DFT results

Q: What does PET-OMat-S (machine-learned potential) give for Bi$_2$IrBa in Cmcm?
A: The volume is 30.8 A^3/atom.

Q: What does r²SCAN give for ordered PbGe$_{0.4}$Sn$_{0.6}$ in Imm2 ((010) in-plane biaxial strain of +2%, no out-of-plane cell relaxation)?
A: The calculated bandgap is 0.00 eV.

Q: What does r²SCAN give for Pt$_3$Ge in I4/mcm (3 GPa)?
A: The volume is 15.1 A^3/atom.

Q: What does optB86b-vdW give for hexagonal W$_2$N$_3$?
A: The volume is 11.3 A^3/atom.

Task: estimate the r²SCAN result for MgCoCu2B in P4/mmm.
Answer: density of states within about 0.2 eV of the Fermi energy 0.556 states/eV per atom, G$_{VRH}$ 57.10 GPa, Hill Young's modulus E$_H$ 151.3 GPa, c$_{11}$ 295.0 GPa, c$_{12}$ 63.59 GPa and c$_{13}$ 57.92 GPa

Q: What does HISS give for C$_{10}$H$_8$Cl$_2$F$_2$N$_2$Pt in P$\bar{1}$?
A: The calculated bandgap is 4.29 eV.

Q: What does GGA-PBEsol give for CaB$_2$S$_4$ in Cccm?
A: The enthalpy of formation is -0.97 eV atom⁻¹.

Task: estimate the SevenNet-0 (machine-learned potential) result for W$_4$HfSi$_3$C$_8$ in P3m1.
Answer: enthalpy of formation 0.16 eV atom⁻¹